We ran LDA on the (001) facet of karrooite (Ti$_{2}$MgO$_{5}$) (10.1 Å thick layer) (remark: doubtful: it includes the strain energy of another functional's geometry) and found that its specific surface energy is 1.62 J/m2. When the (001) surface of Ti2C (Fd-3m) (4.3 Å film) is calculated with SevenNet-0 (machine-learned potential), the specific surface energy is 1.77 J/m2. When the (100) surface of Ga2AlAsSb2 (Imm2) (8.6 Å film) is calculated with r2SCAN, the specific surface energy is 0.62 J/m2. When the zincblende CdS(110) surface (12.6 Å thick layer) is calculated with MACE-MPA-0 (machine-learned potential), the specific surface energy is 0.32 J/m2. We ran PBEsol on the L12 Zn$_{3}$Nb(111) surface (Pm$\bar{3}$m, cubic) (6.8 Å thick layer) (remark: doubtful: it includes the strain energy of another functional's geometry) and found that its specific surface energy is 2.11 J/m2. We ran PET-MAD-S 1.6 (machine-learned potential) on the (010) surface of NbW (Cmmm) (4.6 Å film) and found that its specific surface energy is 2.84 J/m2. When the β-SrSi$_{2}$(100) surface (I4$_{1}$/amd, tetragonal) (6.6 Å thick layer) is calculated with r2SCAN (remark: doubtful: it includes the strain energy of another functional's geometry), the specific surface energy is 0.90 J/m2. We ran PET-OMat-S (machine-learned potential) on the (101) surface of CoNiSi4 (P4/mmm) (12.4 Å film) and found that its specific surface energy is 1.31 J/m2. We ran PBEsol on the ZnCoTe$_{2}$(10$\bar{1}$0) surface (P$\bar{3}$m1, trigonal) (14.5 Å thick layer) and found that its specific surface energy is 0.38 J/m2. We ran SevenNet-l3i5 (machine-learned potential) on the Hf$_{4}$CN(100) surface (Cmmm, orthorhombic) (15.2 Å thick layer) and found that its specific surface energy is 1.48 J/m2. When the CdSiNSb(11$\bar{2}$0) surface (P3m1, trigonal) (9.8 Å thick layer) is calculated with SevenNet-0 (machine-learned potential), the specific surface energy is 0.28 J/m2. We ran SevenNet-0 (machine-learned potential) on the MnP-type NiSi(100) surface (10.4 Å thick layer) and found that its specific surface energy is 1.68 J/m2. When the ordered GaAs$_{0.8}$Sb$_{0.2}$(100) surface (Imm2, orthorhombic) (8.1 Å thick layer) is calculated with PBEsol, the specific surface energy is 0.64 J/m2. We ran RPBE on the ordered NiSi$_{0.5}$Ge$_{0.5}$(010) surface (Pmc2$_{1}$, orthorhombic) (17.3 Å thick layer) (remark: doubtful: it includes the strain energy of another functional's geometry) and found that its specific surface energy is 1.71 J/m2. When the (0001) surface of 4H-Ag (P63/mmc) (7.3 Å film) is calculated with PBEsol, the specific surface energy is 1.15 J/m2. Experiment gives Ag (Fm-3m) a mean surface energy of 1.14 J/m² (crystal-vapour). We ran PBE on the (0001) facet of heazlewoodite (Ni$_{3}$S$_{2}$) (7.1 Å thick layer) and found that its specific surface energy is 1.22 J/m2. We ran PBE on the Mo$_{2}$NbTi(010) surface (Imm2, orthorhombic) (4.4 Å thick layer) (remark: doubtful: it includes the strain energy of another functional's geometry) and found that its specific surface energy is 2.37 J/m2. When the Al$_{4}$CuRu(11$\bar{2}$0) surface (R$\bar{3}$m, rhombohedral) (4.1 Å thick layer) is calculated with r2SCAN, the specific surface energy is 1.49 J/m2. We ran r2SCAN on the (100) surface of MgZn4O5 (I-4) (14.4 Å film) (remark: doubtful: it includes the strain energy of another functional's geometry) and found that its specific surface energy is 1.92 J/m2. We ran MACE-MPA-0+D3(BJ) (machine-learned potential) on the hexagonal GeO$_{2}$(0001) surface (9.5 Å thick layer) and found that its specific surface energy is 0.82 J/m2. We ran MACE-MPA-0 (machine-learned potential) on the alpha-cristobalite SiO$_{2}$(001) surface (P4$_{3}$2$_{1}$2, tetragonal) (7.0 Å thick layer) and found that its specific surface energy is 1.91 J/m2. Experiment gives SiO2 (phase not stated) a mean surface energy of 0.3 J/m². When the Be$_{2}$HgCdS$_{4}$(11$\bar{2}$0) surface (P3m1, trigonal) (3.7 Å thick layer) is calculated with r²SCAN+D3(BJ)-ATM (remark: doubtful: it includes the strain energy of another functional's geometry), the specific surface energy is 0.25 J/m2. We ran WC on the NiCo$_{2}$Fe(100) surface (I$\bar{4}$m2, tetragonal) (5.2 Å thick layer) (remark: doubtful: it includes the strain energy of another functional's geometry) and found that its specific surface energy is 3.20 J/m2. When the Al$_{2}$Ru(100) surface (I4/mmm, tetragonal) (6.2 Å thick layer) is calculated with PBE (remark: doubtful: it includes the strain energy of another functional's geometry), the specific surface energy is 2.43 J/m2. When the (11-20) surface of Nb3VC2N2 (P-6m2) (3.6 Å film) is calculated with PET-MAD-S 1.6 (machine-learned potential), the specific surface energy is 1.89 J/m2. We ran PET-OMAD-S+D3(BJ) (machine-learned potential) on the NaHS(100) surface (P2$_{1}$/m, monoclinic) (11.3 Å thick layer) and found that its specific surface energy is 0.49 J/m2. We ran RPBE on the β-Si$_{3}$N$_{4}$(0001) surface (7.3 Å thick layer) (remark: doubtful: it includes the strain energy of another functional's geometry) and found that its specific surface energy is 2.64 J/m2. In the lab, Si3N4 (phase not stated) shows a mean surface energy of 1.8 J/m² (clean powder surface). When the (110) surface of YPtSb (F-43m) (9.2 Å film) is calculated with r²SCAN+rVV10, the specific surface energy is 1.43 J/m2. We ran PET-OMat-S (machine-learned potential) on the ordered Mg$_{0.5}$Zn$_{0.5}$(100) surface (Pmmn, orthorhombic) (6.2 Å thick layer) and found that its specific surface energy is 0.59 J/m2. When the SnSi$_{2}$N$_{4}$(010) surface (P2$_{1}$/m, monoclinic) (4.6 Å thick layer) is calculated with PBEsol, the specific surface energy is 2.27 J/m2. We ran PBEsol on the AlGaInSb$_{3}$(11$\bar{2}$0) surface (P3m1, trigonal) (4.4 Å thick layer) and found that its specific surface energy is 0.44 J/m2. When the Al$_{3}$CuCoRu(010) surface (Amm2, orthorhombic) (4.1 Å thick layer) is calculated with PET-OMat-S (machine-learned potential), the specific surface energy is 1.77 J/m2.